Task: estimate the r2SCAN+rVV10 result for the titanium tantalum telluride TiTaTe$_{4}$ [#164].
Answer: L* 65, redness (a*) 1, color parameter b* 2 and CIELAB chroma 2

Q: What does r2SCAN meta-GGA give for the Ti-Cu-Zn compound TiCu$_{4}$Zn$_{3}$ [#123]?
A: The L* is 76, the redness (a*) is 1, the color parameter b* is -3 and the CIELAB chroma is 3.

Task: estimate the r2SCAN meta-GGA result for the magnesium iridium silicide MgIr$_{2}$Si$_{2}$ [#139].
Answer: L* 75, redness (a*) -2, color parameter b* 2 and CIELAB chroma 3

Task: estimate the r2SCAN meta-GGA result for the Ag-Au-Al compound Ag$_{5}$Au$_{12}$Al$_{2}$ [#71].
Answer: L* 91, redness (a*) -1, color parameter b* 22 and CIELAB chroma 22

Task: estimate the r2SCAN meta-GGA result for the vanadium nickel silicide VNi$_{9}$Si$_{2}$ [#123].
Answer: L* 86, redness (a*) -2, color parameter b* 4 and CIELAB chroma 4

Q: What does r2SCAN meta-GGA give for the Ca-Au-Zn compound CaAu$_{2}$Zn$_{6}$ [#123]?
A: The L* is 86, the redness (a*) is 11, the color parameter b* is -4 and the CIELAB chroma is 12.

Task: estimate the r2SCAN meta-GGA result for the Hf-Pd-Au-In compound HfPdAuIn [#216].
Answer: L* 73, redness (a*) 2, color parameter b* 6 and CIELAB chroma 6

Task: estimate the r2SCAN meta-GGA result for the copper aluminum silicide Cu$_{5}$Al$_{2}$Si [#55].
Answer: L* 85, redness (a*) -1, color parameter b* 0.00 and CIELAB chroma 1

Q: What does r2SCAN meta-GGA give for the strontium gold germanide Sr$_{3}$Au$_{2}$Ge$_{4}$ [#12]?
A: The L* is 72, the redness (a*) is -2, the color parameter b* is 1 and the CIELAB chroma is 2.

Q: What does r2SCAN meta-GGA give for Ba2Pt6SnGe [C2/m]?
A: The L* is 78, the redness (a*) is 0.00, the color parameter b* is 0.00 and the CIELAB chroma is 0.00.

Task: estimate the r2SCAN meta-GGA result for TaCuGe [Pnma].
Answer: L* 76, redness (a*) -1, color parameter b* 2 and CIELAB chroma 3

Task: estimate the r2SCAN+rVV10 result for the yttrium bismuth arsenide Y$_{3}$Bi$_{2}$As [#164].
Answer: L* 70, redness (a*) 1, color parameter b* 2 and CIELAB chroma 2